First-principles data

crystal  space group  case  theory  result
GeTi  Immm  -  HSE03  DOS within ~0.2 eV of E_F 0.435 states/eV per atom
AlCuNiTi  F-43m  under 8 GPa  SCAN  DOS within ~0.2 eV of E_F 0.455 states/eV per atom; mean Fermi velocity ⟨v_F⟩ 3.477 10⁵ m/s